Calculated properties

DFT (r2SCAN) gives Hf2TiSnZn2N2 (Amm2, orthorhombic) (remark: doubtful: the cell and its end members may not have kept one structure) a mixing enthalpy with respect to Cmcm HfTiZnN and Cmcm HfSnZnN of 265.4 meV per atom.